DFT results

At the RPBE at r²SCAN's lattice level, Ge on Si's site next to N on Si's site in diamond cubic Si (space group Fd-3m) (charge 0, C3v symmetry) shows an average N–Si bond length (3 bonds of the defect N, 64-site supercell, single k-point) of 1.876 Å.